First-principles data

h-BN, C_N-Si_B associate, experimental lattice constants, q = 0 | r²SCAN (remark: such values missed their lab check, which had only other elements) | initial-state B 1s binding-energy shift from the perfect crystal (mean over 2 atoms 1.9 Å from the defect's centre) -0.95 eV | initial-state B 1s binding-energy shift from the perfect crystal (mean over 2 atoms 2.7 Å from the defect's centre) 0.25 eV | initial-state B 1s binding-energy shift from the perfect crystal (mean over 2 atoms 3.3 Å from the defect's centre) 0.35 eV | initial-state B 1s binding-energy shift from the perfect crystal (one atom 3.5 Å from the defect's centre) -0.12 eV